Simulation summary

PBEsol+SOC gives FeGa2Al6 (P-62m) (up-up-down spin configuration) a magnetic moment of 0.0 μB per atom. TM predicts that TaMnCoRh (I-4m2) has a magnetic moment of 0.0 μB per atom. DFT (r2SCAN) predicts that Cr2TiW2N5 (P3m1) has a magnetic moment of 0.2 μB per atom. DFT (PBEsol) gives KSmS2 (R-3m) a magnetic moment of 1.2 μB per atom. optB88-vdW gives IrCo (I4_1/amd) a magnetic moment of 0.3 μB per atom. hybrid DFT (HSE06) gives CoCu2O3 (Cmmm) (remark: not the ground state; doubtful) a magnetic moment of 0.2 μB per atom. DFT (r2SCAN) gives CoMn2NbO6 (P1) a magnetic moment of 0.2 μB per atom. r2SCANh gives MgCrF5 (C2/c) (up-up-down-down spin configuration) a magnetic moment of 0.0 μB per atom. DFT (PBEsol) gives FeIr3Ga2 (P4/mmm) (+2% biaxial strain in the (110) plane) a magnetic moment of 0.7 μB per atom. DFT (PBEsol) predicts that GdHgGa (P63/mmc) (+1% uniaxial strain along [1-100]) has a magnetic moment of 2.5 μB per atom. HSE06+D3(BJ) gives C4H16Cl4FeN2 (P2_1/c) a magnetic moment of 0.1 μB per atom. TPSS predicts that MnLi3Zn4 (P4/mmm) has a magnetic moment of 0.4 μB per atom.